crystal; symmetry; case; theory; remark; result
E-phase TiNiSi; -; applied [010]–[001] shear of +1.2%; TASK; -; density of states within about 0.4 eV of the Fermi level 0.428 states/eV per atom
tetragonal CaNbNO2; I4/mcm; -; LDA; -; energy of formation -2.85 eV/atom
tetragonal Sc5PtAg4; P4/mmm; -; r²SCAN; doubtful; density of states within about 0.2 eV of the Fermi level 0.739 states/eV per atom
orthorhombic CsRbMgH4; Cmcm; -; r²SCAN; -; calculated smallest direct gap 3.749 eV